| Compound | Space group | Case | Functional | Remark | Smallest-magnitude principal value of the ²⁹Si hyperfine tensor [MHz] | ²⁹Si A-tensor principal component of second-largest magnitude [MHz] | ²⁹Si principal hyperfine coupling constant of largest magnitude [MHz] |
|---|---|---|---|---|---|---|---|
| diamond cubic Si | Fd-3m | Au on Si's site next to C on Si's site, charge 0, spin 1/2, about Cs symmetry, nucleus: Si with 3 Si at 2.35 Å and 1 Au at 2.52 Å, with the most spin | HSE | the isotropic part lacks core polarization | -147 | -148 | -248 |